formula & space group & case & method & remark & energy relative to fcc [meV atom⁻¹] \\
\hline
dhcp gold & - & started as P63/mmc & HSE06 & doubtful: it includes the strain energy of another functional's geometry & 15.26 \\
platinum (Pt) & No. 63 & - & RPA@r2SCAN & doubtful: it includes the strain energy of another functional's geometry & 72.30 \\